First-principles data

Formula & Symmetry & Functional & Result \\
\hline
Ag2ZnGeTe4 & I-4 & r2SCAN+rVV10 & mean Bader basin volume (Ag) 25.0 Å³; mean Bader basin volume (Zn) 17.0 Å³; mean Bader basin volume (Ge) 20.8 Å³; mean Bader basin volume (Te) 38.0 Å³ \\
SrMg5Br12 & C2/m & r2SCAN+rVV10 & mean Bader basin volume (Sr) 18.4 Å³; mean Bader basin volume (Mg) 6.0 Å³; mean Bader basin volume (Br) 38.0 Å³ \\
CaCu8As4 & I4/m & DFT (r2SCAN) & mean Bader basin volume (Ca) 15.1 Å³; mean Bader basin volume (Cu) 12.2 Å³; mean Bader basin volume (As) 22.4 Å³ \\
Pd2AuZn5 & I4/mmm & DFT (r2SCAN) & mean Bader basin volume (Pd) 16.7 Å³; mean Bader basin volume (Au) 21.2 Å³; mean Bader basin volume (Zn) 12.3 Å³ \\
RbMgAcBr6 & P-31c & r2SCAN+rVV10 & mean Bader basin volume (Rb) 29.5 Å³; mean Bader basin volume (Mg) 6.0 Å³; mean Bader basin volume (Ac) 25.9 Å³; mean Bader basin volume (Br) 44.3 Å³ \\
Ca3PdGa3 & C2/m & DFT (r2SCAN) & mean Bader basin volume (Ca) 15.6 Å³; mean Bader basin volume (Pd) 26.9 Å³; mean Bader basin volume (Ga) 30.8 Å³ \\
Y4ScZn5 & P4/mmm & DFT (r2SCAN) & mean Bader basin volume (Y) 17.5 Å³; mean Bader basin volume (Sc) 12.8 Å³; mean Bader basin volume (Zn) 27.0 Å³ \\
BaPdIn4 & Pmma & DFT (r2SCAN) & mean Bader basin volume (Ba) 29.3 Å³; mean Bader basin volume (Pd) 22.4 Å³; mean Bader basin volume (In) 27.0 Å³ \\
Ba3In2SnBi6 & P-3m1 & r2SCAN+rVV10 & mean Bader basin volume (Ba) 30.3 Å³; mean Bader basin volume (In) 39.2 Å³; mean Bader basin volume (Sn) 28.1 Å³; mean Bader basin volume (Bi) 40.2 Å³ \\
TbNiZn & P-62m & DFT (r2SCAN) & mean Bader basin volume (Tb) 17.1 Å³; mean Bader basin volume (Ni) 18.3 Å³; mean Bader basin volume (Zn) 17.2 Å³ \\
Sr3Au4Ga4 & Immm & DFT (r2SCAN) & mean Bader basin volume (Sr) 19.5 Å³; mean Bader basin volume (Au) 30.4 Å³; mean Bader basin volume (Ga) 20.1 Å³ \\
Y3CrO6 & R-3 & r2SCAN+U & mean Bader basin volume (Y) 12.7 Å³; mean Bader basin volume (Cr) 8.0 Å³; mean Bader basin volume (O) 14.7 Å³ \\